At the PBEsol, with HSE06's band energies level, Mg2RuH6 (Fm-3m, cubic) shows a hole transport lifetime τtr of 2 fs, a mobility of holes along the most favourable axis, computed using full matrix elements of 0 cm² V⁻¹ s⁻¹, a hole density-of-states effective mass (HSE06 bands) of 24.89 m_e, a hole weighted mobility μw (mobility × DOS mass^(3/2)) of 30 cm² V⁻¹ s⁻¹ and a relative contribution of acoustic modes to the resistivity of holes, to the nearest 5% of 5 %.